First-principles data

DFT (r2SCAN) run on ZnInGaSe2S2 (P1) finished: nearest neighbours (Ga–S) = 2.29 Å, nearest neighbours (Zn–S) = 2.34 Å, nearest neighbours (Ga–Se) = 2.41 Å, nearest neighbours (In–S) = 2.49 Å
r²SCAN+rVV10 run on Bi3InTe4 (I4/mmm) finished: nearest neighbours (Bi–Te) = 3.13 Å, nearest neighbours (In–Te) = 3.19 Å
DFT (r2SCAN) run on WCrSi4 (P4/mmm) finished: nearest neighbours (Si–Si) = 2.40 Å, nearest neighbours (Cr–Si) = 2.50 Å, nearest neighbours (W–Si) = 2.59 Å
DFT (r2SCAN) run on Ag2AuZn2 (C2/m) finished: nearest neighbours (Au–Zn) = 2.61 Å, nearest neighbours (Ag–Zn) = 2.68 Å
r²SCAN+rVV10 run on Cs3SmP2S8 (P21/c) finished: nearest neighbours (P–S) = 2.01 Å, nearest neighbours (Sm–S) = 2.84 Å, nearest neighbours (Cs–S) = 3.42 Å
DFT (r2SCAN) run on La6GaSn (P4/mmm) finished: nearest neighbours (La–Ga) = 3.49 Å, nearest neighbours (La–La) = 3.49 Å, nearest neighbours (La–Sn) = 3.54 Å
DFT (r2SCAN) run on CaRh4Sn6 (I-42m) finished: nearest neighbours (Rh–Sn) = 2.58 Å, nearest neighbours (Ca–Rh) = 3.23 Å
r²SCAN+rVV10 run on Rb4Y3PaSe8 (R-3m) finished: nearest neighbours (Y–Se) = 2.89 Å, nearest neighbours (Pa–Se) = 2.92 Å, nearest neighbours (Rb–Se) = 3.38 Å
DFT (r2SCAN) run on SrAc2PtO6 (P21/c) finished: nearest neighbours (Pt–O) = 2.03 Å, nearest neighbours (Sr–O) = 2.39 Å, nearest neighbours (Ac–O) = 2.50 Å
DFT (r2SCAN) run on YFe4Si2 (Pnnm) finished: nearest neighbours (Fe–Si) = 2.36 Å, nearest neighbours (Fe–Fe) = 2.41 Å, nearest neighbours (Y–Si) = 2.89 Å
DFT (r2SCAN) run on TaMn4Pt15 (P4/mmm) finished: nearest neighbours (Mn–Pt) = 2.73 Å, nearest neighbours (Pt–Pt) = 2.76 Å, nearest neighbours (Ta–Pt) = 2.77 Å
DFT (r2SCAN) run on CeCr4Al8 (I4/mmm) finished: nearest neighbours (Cr–Cr) = 2.60 Å, nearest neighbours (Cr–Al) = 2.63 Å, nearest neighbours (Al–Al) = 2.72 Å, nearest neighbours (Ce–Al) = 3.19 Å
DFT (r2SCAN) run on NpPd2Au3 (Imm2) finished: nearest neighbours (Au–Au) = 2.70 Å, nearest neighbours (Pd–Au) = 2.70 Å, nearest neighbours (Np–Pd) = 3.15 Å
r²SCAN+U run on TlNpTaO6 (Imma) finished: nearest neighbours (Ta–O) = 1.96 Å, nearest neighbours (Np–O) = 2.05 Å, nearest neighbours (Tl–O) = 2.71 Å
DFT (r2SCAN) run on TiCoPdGa (F-43m) finished: nearest neighbours (Co–Ga) = 2.62 Å, nearest neighbours (Ti–Co) = 2.62 Å, nearest neighbours (Ti–Pd) = 2.62 Å
r²SCAN+rVV10 run on K4SmHo3Se8 (R-3m) finished: nearest neighbours (Ho–Se) = 2.86 Å, nearest neighbours (Sm–Se) = 2.91 Å, nearest neighbours (K–Se) = 3.23 Å
r²SCAN+rVV10 run on Ca2Ge2Bi (P4/mbm) finished: nearest neighbours (Ge–Ge) = 2.47 Å, nearest neighbours (Ge–Bi) = 3.06 Å, nearest neighbours (Ca–Ge) = 3.13 Å
DFT (r2SCAN) run on Y8PdZn2 (C2/m) finished: nearest neighbours (Y–Zn) = 2.83 Å, nearest neighbours (Y–Pd) = 2.94 Å
DFT (r2SCAN) run on Y2Pd3AuAl4 (P-4m2) finished: nearest neighbours (Pd–Al) = 2.42 Å, nearest neighbours (Au–Al) = 2.53 Å, nearest neighbours (Y–Pd) = 3.25 Å
DFT (r2SCAN) run on CaZn2Si2 (I4/mmm) finished: nearest neighbours (Si–Si) = 2.34 Å, nearest neighbours (Zn–Si) = 2.50 Å, nearest neighbours (Ca–Si) = 3.20 Å
DFT (r2SCAN) run on La8RhAg2 (C2/m) finished: nearest neighbours (La–Rh) = 2.96 Å, nearest neighbours (La–Ag) = 3.04 Å
DFT (r2SCAN) run on Sc3N2S (P63/mmc) finished: nearest neighbours (Sc–N) = 2.21 Å, nearest neighbours (Sc–S) = 2.61 Å
DFT (r2SCAN) run on Mg3Ir3CuGa2 (P-62m) finished: nearest neighbours (Mg–Cu) = 2.49 Å, nearest neighbours (Mg–Ga) = 2.61 Å, nearest neighbours (Ir–Ga) = 2.68 Å
r²SCAN+rVV10 run on Cs3La2CeTe6 (C2/m) finished: nearest neighbours (Ce–Te) = 3.22 Å, nearest neighbours (La–Te) = 3.25 Å, nearest neighbours (Cs–Te) = 3.81 Å